AlBeZn₃AsS₄ [#5], phosphorus substituting for sulfur
functional: the study of a defect (r²SCAN, along one configuration coordinate)
Huang-Rhys factor of the defect: 7.9
acceptor emission bandwidth at RT: 0.31 eV